amorphous Si2N2O with 1.7 NH2, 3.4 OH and 3.4 NH per nm², etch step (*NH)2(*O)Si(OH) + HF(g) + NH3(g) → (*NH)(*O)SiF(OH) + *NH2 + NH3(g) (HF breaking the Si-N back bond, with NH3 as the proton's relay), at the Si that starts bonded to O at 1.62, O at 1.66, N at 1.70 and N at 1.73 Å, whose 1.73 Å bond breaks, 1.18 nm² cell by RPBE//r2SCAN+rVV10 (remark: r2SCAN+rVV10 missed its lab check on barriers; a higher saddle may lie on the way; a proton is already shared or passed in the adsorbed state; its edge-sharing tetrahedra may be unusually reactive; one patch of a glass that a learned potential made; one site of one small amorphous model; the surface is metastable, as it has a lower form) -> activation energy from the adsorbed state 1.42 eV
bare β-Si3N4(0001), reaction Ti(NMe2)4 → Ti(NMe2)3* + NMe2* (dissociative adsorption), in-plane supercell area of 1.50 nm² by r2SCAN+rVV10 (remark: this method missed its lab check on barriers; a lower path may exist) -> activation energy from the adsorbed state 0.93 eV, TS energy relative to isolated reactants -5.01 eV
hydroxylated bixbyite In2O3(111), with 3.4 bridging OH per nm², reaction O-H* + SnCl4 → O-SnCl3* + HCl (first ligand exchange), 1.78 nm² cell by RPBE//r2SCAN+rVV10 (remark: r2SCAN+rVV10 missed its lab check on barriers; a lower path may exist) -> activation energy from the adsorbed state 1.15 eV, E_TS relative to separated reactants 0.97 eV, energy barrier of the reverse surface reaction, from adsorbed products 0.42 eV, E_a,overall incl. desorption (largest energy increase from any state to a later one) 1.15 eV
H/Si(111) at a coverage of one H on every top-layer Si atom, etch step (*Si)GeCl3 + HF(g) + H2O(g) → *SiH + GeCl3F(g) + H2O(g) (HF breaking the last Ge-Si back bond, with H2O as the proton's relay), simulation cell of 1.15 nm² by r2SCAN+rVV10 (remark: this method missed its lab check on barriers) -> activation energy from the adsorbed state 2.58 eV, TS energy relative to isolated reactants 1.72 eV, backward activation energy E_a,b (adsorbed products as reference) 1.94 eV
amorphous Al₂O₃ surface bearing 7.2 OH per square nanometre, etch step *Al + *OH + HF(g) → *Al-F + H2O(g) (HF turning OH into H2O), surface area of 1.11 nm² per cell by r2SCAN+rVV10 (remark: not checked against measurements; a barrierless path may exist; one patch of a glass that a learned potential made; other bonds change too; the surface is metastable, as it has a lower form) -> activation energy from the adsorbed state 0.24 eV, transition state energy with respect to the separated reactants -0.75 eV, transition-state energy relative to the adsorbed products 0.11 eV
(100) facet of LiF, ligand transfer F* + HI → I* + HF, which hands I to a top Li atom (originally bonded to 5 F), surface area of 1.18 nm² per cell by r2SCAN+rVV10 (remark: this method missed its lab check on barriers; no saddle was found; the ligand ends on another atom) -> activation energy from the adsorbed state 0.74 eV
H/InN(0001), reaction H2O(g) + H* → OH* + H2(g) (exchange with a surface group; the molecule's H atom bonds to the surface group's H atom, and the rest of the molecule stays on the surface) at a surface In atom, fractional H surface coverage 0.75, slab supercell with 1.30 nm² surface area per side by ωB97M-V//r2SCAN+rVV10 (remark: not checked against measurements) -> activation energy from the adsorbed state 0.84 eV, E_TS relative to separated reactants -0.34 eV, energy barrier of the reverse surface reaction, from adsorbed products 0.31 eV
hydroxylated β-Ga₂O₃(010) with a terminal-OH coverage of 5.8 per nm² and a bridging-OH coverage of 5.8 per nm², reaction O-SnBr3* + H2O → O-SnBr2(OH)* + HBr (co-reactant's ligand exchange; following O-H* + SnBr4 → O-SnBr3* + HBr; the grafted Sn is bonded to one O and two OH of the surface), A = 1.37 nm² per surface cell by ωB97M-V//r2SCAN+rVV10 (remark: r2SCAN+rVV10 missed its lab check on barriers; a higher saddle may lie on the way; a lower path may exist; the barrier may be largely the molecule's release from another site; the products lie above the transition state; the saddle covers only part of the step) -> activation energy from the adsorbed state 1.28 eV, E_TS relative to separated reactants 0.35 eV, E_a,overall incl. desorption (largest energy increase from any state to a later one) 1.72 eV
α-cristobalite SiO₂(101) with a surface NH₂ density of 4.9 nm⁻², etch step (*O)3Si(NH2) + HCl(g) → (*O)3SiCl + NH3(g) (HCl replacing NH2), simulation cell of 1.63 nm² by rev-vdW-DF2//r2SCAN+rVV10 (remark: r2SCAN+rVV10 missed its lab check on barriers; a higher saddle may lie on the way; a lower path may exist; a proton is already shared or passed in the adsorbed state; the saddle covers only a later part of the step; the surface is metastable, as it has a lower form) -> activation energy from the adsorbed state 1.23 eV
hydrogenated amorphous silicon (a-Si:H) containing 10% hydrogen (H₁₂Si₁₀₈ supercell), reaction Si-H + H2S → Si-SH + H2 of one molecule with one Si-H bond, chosen typical bond 1.49 Å, attacked Si 1×H + 3×Si, leaving H 1×Si by r2SCAN+rVV10 (remark: barely checked against measurements; a learned potential made the glass; other bonds change too; probably about 0.2 eV too low, to judge by coupled cluster on molecules; includes the molecule's move from another atom, where it may react more easily) -> reaction barrier measured from the molecule's most stable state beside the bond 0.54 eV
otherwise clean Si0.5Ge0.5(001)-2×1, strained to the lattice of Si (−2.0%), reaction BCl* → B* + Cl* (decomposition of an adsorbed fragment; the group's Cl moves to a surface Si atom that is two bonds from its site) bridging the two atoms of one dimer (Si and Si), 2.36 nm² cell by rev-vdW-DF2//r2SCAN+rVV10 (remark: r2SCAN+rVV10 missed its lab check on barriers; may be too high, as neighbouring dimers tilt alike at a saddle; one random arrangement of the alloy) -> ΔE‡ 0.94 eV, reverse barrier 0.55 eV
clean TiN(100), reaction SiH2(NEt2)2 → SiH2(NEt2)* + NEt2* (dissociative adsorption), A = 1.16 nm² per surface cell by r2SCAN+rVV10 (remark: this method missed its lab check on barriers; crowded by its periodic images; its electronic state is in doubt) -> activation energy from the adsorbed state 1.56 eV, E_TS relative to separated reactants -1.18 eV, reverse barrier 0.35 eV, overall energy barrier (largest rise from any state to a later one) 1.56 eV